DFT results

Co3Fe2Ni5 (P4/mmm) by MEAM (force field) -> elastic constant C11 116.4 GPa, elastic constant C12 237.9 GPa, elastic constant C13 166.4 GPa, elastic constant C33 252.5 GPa, elastic constant C44 105.2 GPa
Cu3Sb2 (#224) by PET-OMat-S (machine-learned potential) -> elastic constant C11 76.06 GPa, elastic constant C12 75.94 GPa, elastic constant C44 1.38 GPa
Ni4AuCuSn2 (R-3m) by PET-OMat-S (machine-learned potential) -> elastic constant C11 228.1 GPa, elastic constant C12 119.9 GPa, elastic constant C13 99.67 GPa, elastic constant C33 228.8 GPa, elastic constant C44 23.89 GPa
PbMg3S4 (#160) by MACE-MPA-0 (machine-learned potential) -> elastic constant C11 55.96 GPa, elastic constant C12 45.64 GPa, elastic constant C13 29.96 GPa, elastic constant C33 82.87 GPa, elastic constant C44 -20.97 GPa
CrMn3O6 (R3) by PET-OMat-S (machine-learned potential) -> elastic constant C11 247.3 GPa, elastic constant C12 159.1 GPa, elastic constant C13 113.1 GPa, elastic constant C33 235.7 GPa, elastic constant C44 4.53 GPa
AuSbAsCl (#160) by PET-MAD-S 1.6 (machine-learned potential) -> elastic constant C11 37.51 GPa, elastic constant C12 25.59 GPa, elastic constant C13 16.81 GPa, elastic constant C33 29.63 GPa, elastic constant C44 0.08 GPa
Ti (Im-3m) by GFN1-xTB (tight binding) (remark: doubtful: the cell is unstable against strain in DFT) -> elastic constant C11 105.7 GPa, elastic constant C12 147.5 GPa, elastic constant C44 92.44 GPa
HfZr2Ga (#225) by PET-OMat-S (machine-learned potential) -> elastic constant C11 85.44 GPa, elastic constant C12 99.15 GPa, elastic constant C44 52.30 GPa
YBiGaN3 (#156) by PET-OMAD-S (machine-learned potential) -> elastic constant C11 168.4 GPa, elastic constant C12 183.2 GPa, elastic constant C13 81.08 GPa, elastic constant C33 268.2 GPa, elastic constant C44 39.29 GPa
AuLiGa2 (Fm-3m) by MACE-MPA-0 (machine-learned potential) -> elastic constant C11 55.59 GPa, elastic constant C12 61.79 GPa, elastic constant C44 26.29 GPa
Bi (#229) by PET-OMat-S (machine-learned potential) -> elastic constant C11 29.42 GPa, elastic constant C12 51.63 GPa, elastic constant C44 15.74 GPa
hcp Pd (#194) by GFN1-xTB (tight binding) -> elastic constant C11 160.6 GPa, elastic constant C12 163.4 GPa, elastic constant C13 125.9 GPa, elastic constant C33 195.7 GPa, elastic constant C44 20.09 GPa